Simulation summary

Q: What does r2SCAN give for Sc4TiVNi6 in C2/m?
A: The DOS within ~0.4 eV of E_F is 0.741 states/eV per atom.

Task: estimate the r²SCAN+D3(BJ) result for gamma-indium monoselenide in R3m, #160 ((0001)-plane biaxial strain: -1.2%).
Answer: lowest zone-centre optic mode frequency (negative when imaginary) 40.57 1/cm

Task: estimate the DD-r²SCANH result for Ga2STe2 in Imm2, #44.
Answer: theoretical minimum direct band gap 2.534 eV

Q: What does PET-MAD-S 1.6 (machine-learned potential) give for Ca2TeH2 in I4/mmm, #139?
A: The elastic constant C44 is 25.38 GPa, the VRH Poisson's ratio is 0.198, the aggregate compressional wave velocity V_P is 4.796 km s⁻¹, the v_t (polycrystal) is 2.943 km s⁻¹ and the Debye temperature from elastic constants is 363.3 K.

Task: estimate the PBEsol result for L12 Au3Cu (+1.2% shear deformation between [110] and [001]) (remark: doubtful: the k-mesh, or the interpolation on it, may be too coarse).
Answer: DOS within ~0.2 eV of E_F 0.313 states/eV per atom and avg. Fermi velocity v_F 8.290 10⁵ m/s

Task: estimate the mBEEF result for CsNaCdS2 in I-4m2, #119.
Answer: theoretical minimum direct band gap 2.483 eV

Q: What does r2SCAN give for Na2BeGeSe4 in I-4, #82?
A: The ε_∞ (isotropic average) is 5.241, the static refractive index n(0) averaged over directions is 2.289 and the extraordinary minus ordinary refractive index is 0.002.

Q: What does PET-OMat-S+D3(BJ) (machine-learned potential) give for NbTe2Br2 in P-1, #2 ((001)-plane biaxial strain: +3%)?
A: The elastic strain energy is 13.41 meV atom⁻¹ and the mean in-plane stress (negative in compression) is 2.421 GPa.